beta-FeB(001) (Pnma) (8.0 Å slab) was studied in GGA-PBE, where its magnetic moment per atom equals 0.9 Bohr magnetons per atom. fcc Co(111) (16.2 Å slab) was studied in DFT-LDA, where its magnetic moment per atom equals 1.6 Bohr magnetons per atom. Within GGA-PBE, the (110) surface of Fe2PtPd (Pmmm) (8.7 Å film) is found to have a magnetic moment per atom of 1.7 Bohr magnetons per atom. Within DFT-LDA, FeCoNi(100) (Imm2) (4.8 Å slab) (remark: doubtful) is found to have a magnetic moment per atom of 1.7 Bohr magnetons per atom. Within DFT-LDA, rutile VO₂(100) (9.1 Å slab) is found to have a magnetic moment per atom of 0.3 Bohr magnetons per atom. KMnS₂(001) (C2/c) (12.2 Å slab) was studied in GGA-PBE, where its magnetic moment per atom equals 0.6 Bohr magnetons per atom. A film with its surfaces parallel to the (001) planes of FeMoSi₂ (thickness: approx. 9 Å, indexing: ordered cell, substitution: Cr for outermost Mo) was studied in r2SCAN meta-GGA, where its magnetic moment per atom equals 0.9 Bohr magnetons per atom. Within vdW-DF-cx, V₂MnCo(110) (P4/mmm) (4.0 Å slab) is found to have a magnetic moment per atom of 0.0 Bohr magnetons per atom. Within r2SCAN meta-GGA, a 2D sheet of CdI2-type FeBr₂ (thickness of 3 layers) is found to have a magnetic moment per atom of 1.3 Bohr magnetons per atom. full-Heusler Co₂FeGe(110) (8.0 Å slab) was studied in GGA-PBEsol, where its magnetic moment per atom equals 1.3 Bohr magnetons per atom. Within r2SCAN+rVV10, a film with its surfaces parallel to the (001) planes of Nb (ca. 12 Å thick, outermost niobium exchanged for iron) (remark: doubtful) is found to have a magnetic moment per atom of 0.6 Bohr magnetons per atom. Ce₂O₂Te (I4/mmm) was studied in PBE+D3(BJ), where its magnetic moment per atom equals 0.4 Bohr magnetons per atom. A film with its surfaces parallel to the (110) planes of AlNi (ca. 10 Å thick, outermost aluminum exchanged for tungsten) was studied in GGA-PBE (remark: doubtful), where its magnetic moment per atom equals 0.1 Bohr magnetons per atom. The (11-20) surface of CoNiAl (P3m1) (3.9 Å film) was studied in GGA-PBEsol, where its magnetic moment per atom equals 0.5 Bohr magnetons per atom. Within GGA-PBE, Ir₂Ni (P3̄m1) is found to have a magnetic moment per atom of 0.1 Bohr magnetons per atom. MoPtS₃Se (Pm) was studied in optB88-vdW, where its magnetic moment per atom equals 0.0 Bohr magnetons per atom. Within r2SCAN meta-GGA, inverse Heusler Mn₂RuSi (remark: doubtful) is found to have a magnetic moment per atom of 0.5 Bohr magnetons per atom. Within DFT-LDA, MnFe₂Ni₃(001) (P2/m) (12.2 Å slab) is found to have a magnetic moment per atom of 1.5 Bohr magnetons per atom. Within GGA-PBE, Ni(001) (7.0 Å slab) is found to have a magnetic moment per atom of 0.7 Bohr magnetons per atom. Within HSE06 hybrid DFT, EuSrAsI(112̄0) (R3m) (4.5 Å slab) is found to have a magnetic moment per atom of 1.8 Bohr magnetons per atom. A (001) film of MnSe (about 10 Å thick, with Fe for the outermost Mn) was studied in DFT-LDA (remark: doubtful), where its magnetic moment per atom equals 1.6 Bohr magnetons per atom. FeCoSi₂(100) (P2₁) (4.4 Å slab) was studied in GGA-PBEsol, where its magnetic moment per atom equals 0.5 Bohr magnetons per atom. Within GGA-PBE, the (110) surface of FePtNi2 (Pmmm) (4.2 Å film) is found to have a magnetic moment per atom of 1.2 Bohr magnetons per atom. Within GGA-PBEsol, a film with its surfaces parallel to the (0001) planes of Gd₂O₃ (ca. 12 Å thick, outermost oxygen exchanged for selenium) is found to have a magnetic moment per atom of 2.8 Bohr magnetons per atom. Within HSEsol, a 2D sheet of ordered Ge₀.₅Si₀.₅CrTe₃ (R3) (thickness of 2 layers) is found to have a magnetic moment per atom of 0.6 Bohr magnetons per atom. Within GGA-PBE, Zn₂CoGaN (P4/mmm) is found to have a magnetic moment per atom of 0.1 Bohr magnetons per atom. The (110) surface of NbFeZn2 (P4/mmm) (7.7 Å film) was studied in GGA-PBE, where its magnetic moment per atom equals 0.6 Bohr magnetons per atom. CaMnSn(100) (P4/nmm) (6.7 Å slab) was studied in r2SCAN meta-GGA (remark: not the ground state), where its magnetic moment per atom equals 1.3 Bohr magnetons per atom. Within GGA-PBE, Co₃Ge₂(112̄0) (P6̄m2) (7.7 Å slab) is found to have a magnetic moment per atom of 0.5 Bohr magnetons per atom. Within LAK, Ba₂ZrRuO₆ (Fm3̄m) is found to have a magnetic moment per atom of 0.2 Bohr magnetons per atom. Within GGA-PBEsol, CoAuInBi(010) (Pmn2₁) (21.3 Å slab) is found to have a magnetic moment per atom of 0.0 Bohr magnetons per atom. Ba2TiMnO6 (P4/mmm) was studied in GGA-PBE (remark: not the ground state), where its magnetic moment per atom equals 0.3 Bohr magnetons per atom.